Relaxed structures from a DFT study of EtOH adsorbed on fluorinated bixbyite Y2O3(111), with 9.3 F per nm²

They can include metastable forms and reference structures, such as a clean host or a free molecule. Learned potentials proposed many of the starting structures, and made any amorphous part.

A slab (C2F18H6O64Y48), relaxed in r2SCAN+rVV10 with the first 40 atoms held:
138
Lattice="14.9658 0 0 -7.4829 12.9608 0 0 0 29" pbc="T T F"
O -0.028 6.558 5
O -1.793 9.699 5
O 1.81 9.658 5.001
O 3.585 6.307 5.317
O -3.818 6.697 5.316
O 0.222 12.912 5.317
O 9.199 3.11 5.449
O 7.665 6.412 5.45
O 10.955 0.029 5.457
O 5.573 3.434 5.451
O 2.027 3.454 5.459
O 9.457 9.473 5.458
Y 7.277 2.026 5.811
Y 9.565 5.29 5.811
Y 5.596 5.64 5.811
Y -0.003 8.639 5.75
Y -1.866 5.791 5.893
Y 3.393 8.45 5.894
Y -1.538 11.675 5.894
Y 11.103 2.109 6.04
Y 3.754 2.286 6.041
Y 1.62 5.535 6.039
Y 7.582 8.562 6.041
Y -3.504 8.785 6.039
Y 1.873 11.597 6.039
Y 0.318 2.337 6.259
Y -5.621 11.512 6.259
Y 5.294 12.068 6.259
O 1.976 0.774 6.368
O 13.301 1.325 6.368
O 7.161 10.857 6.368
O 5.379 0.816 6.641
O 11.563 4.25 6.64
O 5.496 7.889 6.642
O -0.355 4.382 6.806
O 3.86 10.463 6.805
O -3.515 11.072 6.805
O -1.696 7.598 7.076
O 1.743 7.694 7.076
O -0.058 10.624 7.076
O 7.546 2.289 7.985
O 5.677 5.309 7.973
O 9.227 5.398 7.981
O 11.055 1.893 8.202
O 3.573 2.446 8.217
O 7.795 8.62 8.212
O 1.982 5.157 8.349
O 2.053 12.115 8.337
O 0.32 2.215 8.427
O -4.038 8.644 8.353
O -5.744 11.553 8.421
O 5.407 12.132 8.421
Y 11.04 4.178 8.827
Y 5.82 7.449 8.819
Y 2.06 0.864 8.857
Y 5.587 1.32 8.913
Y 13.176 1.355 8.854
Y 7.199 10.742 8.857
Y 0.014 4.37 9.014
Y -3.711 10.757 8.996
Y 3.692 10.786 8.992
Y 9.124 1.187 9.109
Y 3.937 4.466 9.132
Y 9.361 7.298 9.134
Y 7.485 4.315 9.154
Y 1.855 7.304 9.195
Y -2.105 7.696 9.197
Y 0.239 10.915 9.185
O -3.515 12.894 9.612
F -0.004 0.006 9.702
O 7.262 0.032 9.734
O -1.969 3.474 9.68
O -0.195 6.555 9.69
O 1.922 9.539 9.7
O 5.455 9.506 9.67
O -1.729 9.841 9.691
O 11.286 6.218 9.847
O 3.917 6.674 9.826
O 5.679 3.297 9.902
O 9.346 3.313 9.957
O 7.419 6.414 9.967
O 12.899 0.994 11.125
O 1.915 1.196 11.17
O 7.579 10.692 11.17
O 0.193 4.262 11.313
O -3.927 10.686 11.315
O 3.766 11.016 11.295
O 9.442 0.944 11.362
O 3.553 4.276 11.386
O 9.384 7.717 11.38
O 5.585 1.134 11.525
O 1.82 7.479 11.496
O -1.957 7.655 11.515
O 0.099 10.838 11.5
F 5.664 7.575 11.636
O 7.481 4.281 11.702
F 11.197 4.264 11.708
Y 3.74 0.023 11.814
Y 5.618 9.828 11.826
Y 0.003 0.109 11.915
Y -1.731 3.147 11.889
Y -0.063 6.468 11.936
Y 1.91 9.699 11.948
Y -1.845 9.794 11.937
Y 7.413 0.018 11.962
Y 5.522 3.237 12.045
Y 3.645 6.421 12.014
Y -3.742 6.561 12.031
Y 9.289 3.128 12.094
Y 7.556 6.427 12.097
Y 11.23 0.011 12.252
Y 9.311 9.761 12.251
Y 1.788 3.154 12.39
O -0.168 2.005 12.943
F -1.832 5.316 12.946
F 3.811 8.731 12.917
F -0.006 8.657 13.034
F -1.989 11.839 12.981
F 5.748 11.867 13.016
F -5.714 11.987 13.027
F 3.708 2.091 13.13
F 11.261 2.133 13.143
F 5.484 5.466 13.083
F 9.428 5.525 13.114
F 7.431 8.696 13.13
F 7.632 1.991 13.179
F 1.843 5.429 13.2
F -3.836 8.66 13.231
F 2.023 11.81 13.23
H 0.507 2.526 14.452
O 1.369 2.926 14.738
H 3.125 4.793 15.377
H 0.64 4.722 15.482
C 1.24 3.866 15.809
C 2.623 4.31 16.216
H 3.22 3.454 16.535
H 0.725 3.379 16.644
H 2.566 5.024 17.039

A slab (C2F18H6O64Y48), relaxed in r2SCAN+rVV10 with the first 40 atoms held:
138
Lattice="14.9658 0 0 -7.4829 12.9608 0 0 0 29" pbc="T T F"
O -0.028 6.558 5
O -1.793 9.699 5
O 1.81 9.658 5.001
O 3.585 6.307 5.317
O -3.818 6.697 5.316
O 0.222 12.912 5.317
O 9.199 3.11 5.449
O 7.665 6.412 5.45
O 10.955 0.029 5.457
O 5.573 3.434 5.451
O 2.027 3.454 5.459
O 9.457 9.473 5.458
Y 7.277 2.026 5.811
Y 9.565 5.29 5.811
Y 5.596 5.64 5.811
Y -0.003 8.639 5.75
Y -1.866 5.791 5.893
Y 3.393 8.45 5.894
Y -1.538 11.675 5.894
Y 11.103 2.109 6.04
Y 3.754 2.286 6.041
Y 1.62 5.535 6.039
Y 7.582 8.562 6.041
Y -3.504 8.785 6.039
Y 1.873 11.597 6.039
Y 0.318 2.337 6.259
Y -5.621 11.512 6.259
Y 5.294 12.068 6.259
O 1.976 0.774 6.368
O 13.301 1.325 6.368
O 7.161 10.857 6.368
O 5.379 0.816 6.641
O 11.563 4.25 6.64
O 5.496 7.889 6.642
O -0.355 4.382 6.806
O 3.86 10.463 6.805
O -3.515 11.072 6.805
O -1.696 7.598 7.076
O 1.743 7.694 7.076
O -0.058 10.624 7.076
O 7.552 2.28 7.985
O 5.681 5.308 7.972
O 9.224 5.392 7.981
O 11.058 1.89 8.206
O 3.579 2.444 8.213
O 7.79 8.617 8.213
O 1.984 5.157 8.346
O -4.046 8.645 8.347
O 2.048 12.114 8.341
O 0.324 2.216 8.428
O -5.744 11.557 8.419
O 5.406 12.133 8.426
Y 2.069 0.862 8.847
Y 11.039 4.176 8.834
Y 5.819 7.451 8.822
Y 5.594 1.317 8.9
Y 13.179 1.354 8.864
Y 7.201 10.74 8.86
Y 0.007 4.378 9.001
Y -3.714 10.755 8.994
Y 3.691 10.795 9.006
Y 9.131 1.183 9.127
Y 3.941 4.465 9.123
Y 9.358 7.295 9.131
Y 7.485 4.308 9.152
Y 1.856 7.303 9.195
Y -2.108 7.699 9.19
Y 0.234 10.918 9.187
O -3.498 12.892 9.614
F 0 0.007 9.707
O -1.966 3.469 9.681
O -0.196 6.565 9.681
O 1.923 9.537 9.705
O 5.445 9.51 9.676
O -1.738 9.84 9.679
O 7.261 0.04 9.756
O 11.284 6.225 9.832
O 3.918 6.674 9.828
O 5.681 3.283 9.903
O 9.34 3.308 9.957
O 7.416 6.405 9.969
O 1.944 1.2 11.14
O 7.601 10.665 11.147
O 12.924 1 11.159
O 0.193 4.287 11.283
O -3.926 10.685 11.312
O 3.752 11.021 11.343
O 9.468 0.939 11.386
O 3.559 4.273 11.362
O 9.381 7.708 11.379
O 1.816 7.457 11.509
O -1.959 7.651 11.508
O 0.079 10.82 11.477
O 5.58 1.138 11.601
F 5.665 7.569 11.641
O 7.476 4.268 11.716
F 11.197 4.284 11.655
Y 3.745 0.01 11.814
Y 5.624 9.827 11.832
Y 0.023 0.128 11.918
Y -1.718 3.153 11.895
Y -0.077 6.469 11.929
Y 1.895 9.688 11.946
Y -1.852 9.79 11.93
Y 7.43 0.003 11.984
Y 5.511 3.245 12.047
Y 3.644 6.41 12.017
Y -3.744 6.558 12.021
Y 9.303 3.126 12.095
Y 7.557 6.418 12.097
Y 9.309 9.754 12.244
Y 11.264 0.022 12.321
Y 1.763 3.146 12.315
O -0.078 2.053 12.91
F -1.841 5.314 12.938
F 3.804 8.718 12.915
F -0.01 8.653 13.035
F -1.99 11.817 12.995
F 5.848 11.842 12.974
F -5.7 11.994 13.02
F 11.307 2.226 13.113
F 5.48 5.46 13.085
F 9.435 5.513 13.112
F 7.434 8.692 13.135
F 7.698 1.964 13.222
F 3.624 2.134 13.195
F 1.856 5.34 13.224
F -3.834 8.654 13.226
F 1.834 11.787 13.228
O 3.668 12.75 14.699
H 13.37 1.284 14.846
H 2.759 12.427 14.785
H 11.034 1.601 15.701
C 11.54 0.637 15.8
C 13.037 0.803 15.769
H 6.05 12.796 15.853
H 13.355 1.431 16.603
H 11.215 0.159 16.728

A slab (C2F18H6O64Y48), relaxed in r2SCAN+rVV10 with the first 40 atoms held:
138
Lattice="14.9658 0 0 -7.4829 12.9608 0 0 0 29" pbc="T T F"
O -0.028 6.558 5
O -1.793 9.699 5
O 1.81 9.658 5.001
O 3.585 6.307 5.317
O -3.818 6.697 5.316
O 0.222 12.912 5.317
O 9.199 3.11 5.449
O 7.665 6.412 5.45
O 10.955 0.029 5.457
O 5.573 3.434 5.451
O 2.027 3.454 5.459
O 9.457 9.473 5.458
Y 7.277 2.026 5.811
Y 9.565 5.29 5.811
Y 5.596 5.64 5.811
Y -0.003 8.639 5.75
Y -1.866 5.791 5.893
Y 3.393 8.45 5.894
Y -1.538 11.675 5.894
Y 11.103 2.109 6.04
Y 3.754 2.286 6.041
Y 1.62 5.535 6.039
Y 7.582 8.562 6.041
Y -3.504 8.785 6.039
Y 1.873 11.597 6.039
Y 0.318 2.337 6.259
Y -5.621 11.512 6.259
Y 5.294 12.068 6.259
O 1.976 0.774 6.368
O 13.301 1.325 6.368
O 7.161 10.857 6.368
O 5.379 0.816 6.641
O 11.563 4.25 6.64
O 5.496 7.889 6.642
O -0.355 4.382 6.806
O 3.86 10.463 6.805
O -3.515 11.072 6.805
O -1.696 7.598 7.076
O 1.743 7.694 7.076
O -0.058 10.624 7.076
O 7.546 2.289 7.985
O 5.677 5.309 7.972
O 9.227 5.397 7.981
O 11.055 1.893 8.202
O 3.573 2.446 8.217
O 7.795 8.619 8.212
O 1.982 5.157 8.349
O 2.052 12.115 8.337
O 0.32 2.216 8.427
O -4.038 8.644 8.353
O -5.744 11.553 8.421
O 5.407 12.132 8.42
Y 11.04 4.178 8.828
Y 5.819 7.449 8.819
Y 2.06 0.865 8.857
Y 5.587 1.32 8.912
Y 13.175 1.355 8.854
Y 7.199 10.741 8.856
Y 0.014 4.369 9.015
Y -3.712 10.758 8.996
Y 3.692 10.786 8.992
Y 9.124 1.187 9.109
Y 3.936 4.466 9.133
Y 9.361 7.298 9.133
Y 7.484 4.315 9.153
Y 1.856 7.304 9.195
Y -2.105 7.697 9.196
Y 0.238 10.915 9.185
O -3.516 12.895 9.612
F -0.005 0.006 9.699
O 7.262 0.032 9.735
O -1.968 3.474 9.681
O -0.195 6.555 9.691
O 1.922 9.539 9.7
O 5.454 9.507 9.669
O -1.73 9.842 9.691
O 11.286 6.218 9.845
O 3.917 6.674 9.827
O 5.678 3.297 9.902
O 9.345 3.312 9.956
O 7.419 6.413 9.966
O 12.898 0.993 11.123
O 1.914 1.198 11.17
O 7.579 10.691 11.169
O 0.191 4.264 11.319
O -3.927 10.687 11.316
O 3.766 11.016 11.295
O 9.442 0.944 11.363
O 3.551 4.275 11.386
O 9.383 7.717 11.378
O 5.584 1.135 11.527
O 1.82 7.479 11.496
O -1.958 7.657 11.513
O 0.099 10.838 11.501
F 5.664 7.576 11.634
O 7.481 4.279 11.701
F 11.195 4.262 11.704
Y 3.739 0.025 11.814
Y 5.618 9.828 11.826
Y 0.004 0.107 11.912
Y -1.731 3.144 11.891
Y -0.065 6.472 11.933
Y 1.91 9.699 11.949
Y -1.846 9.796 11.936
Y 7.412 0.018 11.962
Y 5.521 3.237 12.044
Y 3.645 6.42 12.017
Y -3.743 6.561 12.029
Y 9.289 3.127 12.093
Y 7.556 6.426 12.095
Y 11.231 0.011 12.252
Y 9.311 9.76 12.25
Y 1.785 3.16 12.4
O -0.17 1.997 12.943
F -1.843 5.322 12.937
F 3.811 8.732 12.917
F -0.007 8.656 13.035
F -1.99 11.84 12.981
F 5.748 11.866 13.015
F -5.714 11.986 13.027
F 3.704 2.091 13.132
F 11.264 2.133 13.145
F 5.489 5.468 13.078
F 9.429 5.524 13.112
F 7.431 8.696 13.13
F 7.634 1.99 13.18
F 1.857 5.432 13.211
F -3.837 8.659 13.231
F 2.024 11.809 13.23
H 0.51 2.488 14.46
O 1.345 2.948 14.735
H -0.31 5.091 14.974
H 1.969 4.538 15.823
H -0.991 3.736 15.884
C 1.168 3.8 15.869
C -0.185 4.475 15.864
H -0.295 5.114 16.742
H 1.302 3.204 16.778

A slab (C2F18H6O64Y48), relaxed in r2SCAN+rVV10 with the first 40 atoms held:
138
Lattice="14.9658 0 0 -7.4829 12.9608 0 0 0 29" pbc="T T F"
O -0.028 6.558 5
O -1.793 9.699 5
O 1.81 9.658 5.001
O 3.585 6.307 5.317
O -3.818 6.697 5.316
O 0.222 12.912 5.317
O 9.199 3.11 5.449
O 7.665 6.412 5.45
O 10.955 0.029 5.457
O 5.573 3.434 5.451
O 2.027 3.454 5.459
O 9.457 9.473 5.458
Y 7.277 2.026 5.811
Y 9.565 5.29 5.811
Y 5.596 5.64 5.811
Y -0.003 8.639 5.75
Y -1.866 5.791 5.893
Y 3.393 8.45 5.894
Y -1.538 11.675 5.894
Y 11.103 2.109 6.04
Y 3.754 2.286 6.041
Y 1.62 5.535 6.039
Y 7.582 8.562 6.041
Y -3.504 8.785 6.039
Y 1.873 11.597 6.039
Y 0.318 2.337 6.259
Y -5.621 11.512 6.259
Y 5.294 12.068 6.259
O 1.976 0.774 6.368
O 13.301 1.325 6.368
O 7.161 10.857 6.368
O 5.379 0.816 6.641
O 11.563 4.25 6.64
O 5.496 7.889 6.642
O -0.355 4.382 6.806
O 3.86 10.463 6.805
O -3.515 11.072 6.805
O -1.696 7.598 7.076
O 1.743 7.694 7.076
O -0.058 10.624 7.076
O 7.548 2.285 7.985
O 5.681 5.309 7.972
O 9.228 5.396 7.982
O 11.057 1.891 8.205
O 3.575 2.445 8.213
O 7.796 8.62 8.212
O 1.982 5.157 8.347
O 2.049 12.113 8.34
O 0.32 2.217 8.427
O -4.038 8.645 8.351
O -5.743 11.554 8.42
O 5.406 12.133 8.423
Y 2.064 0.862 8.846
Y 11.039 4.178 8.831
Y 5.821 7.449 8.82
Y 5.587 1.32 8.907
Y 13.178 1.355 8.859
Y 7.2 10.741 8.857
Y 0.008 4.377 9.004
Y -3.711 10.757 8.997
Y 3.692 10.786 8.996
Y 9.125 1.185 9.116
Y 3.94 4.466 9.123
Y 9.362 7.297 9.133
Y 7.486 4.312 9.157
Y 1.856 7.304 9.198
Y -2.105 7.699 9.196
Y 0.238 10.918 9.19
O -3.51 12.894 9.613
F -0.003 0.006 9.701
O 7.257 0.037 9.747
O -1.969 3.47 9.684
O -0.194 6.562 9.689
O 1.922 9.536 9.708
O 5.455 9.507 9.669
O -1.728 9.844 9.692
O 11.287 6.22 9.842
O 3.917 6.673 9.827
O 5.68 3.289 9.902
O 9.345 3.309 9.957
O 7.421 6.413 9.965
O 12.923 1 11.15
O 1.922 1.199 11.144
O 7.586 10.695 11.167
O 0.191 4.272 11.288
O -3.928 10.686 11.313
O 3.769 11.022 11.296
O 9.449 0.939 11.37
O 3.556 4.27 11.363
O 9.383 7.716 11.378
O 1.822 7.462 11.511
O -1.958 7.655 11.511
O 0.102 10.841 11.503
O 5.568 1.138 11.563
F 5.663 7.57 11.632
O 7.478 4.278 11.696
F 11.199 4.266 11.688
Y 3.735 0.014 11.815
Y 5.622 9.825 11.826
Y 0.01 0.111 11.912
Y -1.724 3.155 11.894
Y -0.071 6.47 11.937
Y -1.844 9.793 11.939
Y 7.41 0.02 11.973
Y 5.519 3.243 12.047
Y 3.645 6.409 12.017
Y -3.741 6.56 12.029
Y 1.911 9.698 11.955
Y 9.292 3.13 12.096
Y 7.556 6.425 12.095
Y 11.234 0.008 12.273
Y 1.774 3.149 12.324
Y 9.312 9.758 12.252
O -0.09 2.047 12.93
F -1.838 5.315 12.924
F 3.815 8.73 12.908
F -0.006 8.657 13.023
F -1.993 11.833 12.979
F 5.765 11.857 12.999
F -5.704 11.997 13.013
F 11.269 2.151 13.124
F 5.486 5.46 13.072
F 9.429 5.514 13.1
F 7.428 8.697 13.121
F 7.64 1.994 13.177
F 3.636 2.12 13.168
F 1.85 5.344 13.209
F -3.833 8.66 13.223
F 2.03 11.802 13.234
H -0.019 1.965 14.667
H 12.649 0.933 14.87
H 7.417 12.731 15.061
O 0.113 1.764 15.619
C 13.008 0.498 15.808
C 14.529 0.48 15.819
H 5.114 12.452 15.915
H 12.627 1.123 16.617
H 14.894 0.12 16.785
